DFT results

ordered Sn0.75Si0.25 (No. 115) by r2SCAN (remark: doubtful: it includes the strain energy of another functional's geometry) -> ΔE_mix vs. Fd-3m Si and Fd-3m Sn 117.2 meV/atom
ordered Sn0.625Si0.375 (No. 215) by PW91 (remark: doubtful: it includes the strain energy of another functional's geometry) -> ΔE_mix vs. Fd-3m Si and Fd-3m Sn 142.4 meV/atom
SnSi (F-43m) by GFN1-xTB (tight binding) -> ΔE_mix vs. Fd-3m Si and Fd-3m Sn 230.8 meV/atom